DFT results

Formula & System & Method & Remark & Anharmonic frequency (Morse estimate) [cm⁻¹] \\
\hline
α-cristobalite SiO2(101) with 4.9 single silanols per nm² & band of the O-H stretch of weakly hydrogen-bonded OH bonded to Si (one mode per cell) at the reacting site after the step Hf-O-H* + SiMe3(NMe2) → Hf-O-SiMe3* + HNMe2 (earlier: HfCl4 binds at O-H and loses Cl as HCl, then H2O replaces the grafted group's Cl with OH, releasing HCl (three times)), 1.6 nm² cell & r²SCAN+rVV10 & such values missed their lab check in r2SCAN+rVV10; the product may have lower forms; rough for a hydrogen-bonded group & 3564 \\